DFT results

Crystal, Symmetry, Theory, Nearest neighbours (Sc–B) [Å], Nearest neighbours (Sc–Te) [Å]
Sc₆BTe₅, C2/m, r²SCAN, 2.40, 2.91